PET-OMAD-S (machine-learned potential) run on CsRbY2Se4 (P-6m2, No. 187) finished: ΔH_f = -1.76 eV atom⁻¹
HSE06 hybrid DFT run on TiSiTaC3 (Imm2) (remark: doubtful: it includes the strain energy of another functional's geometry) finished: ΔH_f = -0.24 eV atom⁻¹
r2SCAN meta-GGA run on CsRbLi2I4 (Imm2, No. 44), under biaxial strain of +2% in the (100) plane finished: computed E_g^dir = 4.357 eV
GGA-PBEsol run on Ba2Ga4SeS3Te4 (Pm, No. 6) finished: volume per atom = 30.5 A^3/atom
PET-OMat-S (machine-learned potential) run on orthorhombic VIr, +2.4% [010] uniaxial strain finished: lowest zone-centre optic mode frequency (negative when imaginary) = 103.1 cm^-1
DFT-LDA run on SnPbHf2O6 (R3m, No. 160) finished: ε_∞ (isotropic average) = 5.744, polarization-averaged long-wavelength refractive index = 2.397, n_e − n_o = -0.073
GGA-PBEsol run on Nb2H (C222, No. 21) finished: lowest zone-centre optic mode frequency (negative when imaginary) = 160.4 cm^-1, electron-phonon coupling constant λ = 0.520, electronic mean free path at room temperature = 7.060 nm
DFT-LDA run on TlCdBiCl6 (P312, No. 149) finished: computed E_g = 3.18 eV
GGA-PBEsol run on RbLi2BiBrCl5 (P1) finished: ε_∞ (isotropic average) = 3.005, polarization-averaged long-wavelength refractive index = 1.734
r2SCAN meta-GGA run on rutile SnO2 (P42/mnm), +3.6% biaxial strain in the (110) plane, other dimensions held finished: elastic strain energy = 50.71 meV atom⁻¹, average in-plane stress (tensile positive) = 17.01 GPa
GGA-PBEsol run on Ti4RuAg (P4/mmm, No. 123) finished: computed E_g = 0.00 eV
WC run on TaPdGe (P-6m2, No. 187) (remark: doubtful: the cell isn't fully relaxed) finished: density of states within about 0.2 eV of the Fermi energy = 0.676 states/eV per atom, mean magnitude of the group velocity on the Fermi surface = 4.320 10⁵ m/s